Formula	Symmetry	System	Functional	Remark	Lowest ω$_{opt}$(Γ) (< 0 if imaginary) [cm⁻¹]
FeNi7	P-6m2	-	DFT (PBEsol)	-	137.5
SrV$_{10}$O$_{15}$	Cmce	+1% uniaxial deformation along [010]	MACE-MPA-0 (machine-learned potential)	doubtful: it relaxed to a cell whose proportions differ from the given one's by over 8%	-197.8
Y$_{5}$ScIr$_{3}$Pd$_{3}$	Imm2	-	DFT (PBEsol)	-	56.46
BaSiF$_{6}$ (barium hexafluorosilicate)	Fm-3m	-	PET-MAD-S 1.6 (machine-learned potential)	-	-48.51
C15 HfW$_{2}$	-	-	PET-OMat-S (machine-learned potential)	-	123.9
Y$_{5}$ScFe$_{2}$O$_{2}$	Amm2	-	MACE-MPA-0 (machine-learned potential)	-	61.02
C$_{8}$H$_{6}$Se$_{2}$	P2$_{1}$/c	P = 3 GPa	HSE06+D3(BJ)	-	47.95
Rh2ZnCoBi8	I4/mmm	-	DFT (PBEsol)	-	38.29